{"compound": "surface reaction N2O_ads → NO_ads + N_ads on Mo(110) with 8.9 × 10¹⁴ cm⁻² of preadsorbed Cl", "system": "in-plane cell area 1.12 nm²", "method": "harmonic transition-state theory on r2SCAN+rVV10//rev-vdW-DF2", "remark": "the same calculation in rev-vdW-DF2 missed its lab check on clean surfaces' barriers; the layer rearranges into a higher form than its reference, and a lower one may exist", "log10 of the backward rate constant in s⁻¹ (300 °C, per site at unit coverages)": -6.3, "log10 of the reaction probability per collision from the gas (300 °C, if the layer doesn't block it)": 0.0}
{"compound": "zinc-blende ZnSe", "space_group": "F-43m", "system": "K on Zn's site", "method": "HSE06", "remark": "a charge may not be stable; not checked against measurements", "zero phonon line (electron capture at charge 0) [eV]": 1.82, "relaxation energy (electron capture at charge 0) [eV]": 0.50, "mean phonon energy (electron capture at charge 0) [meV]": 19, "classical barrier to nonradiative capture (electron capture at charge 0) [eV]": 0.89, "emission peak if radiative (electron capture at charge 0) [eV]": 1.33, "emission width at 300 K (electron capture at charge 0) [eV]": 0.39}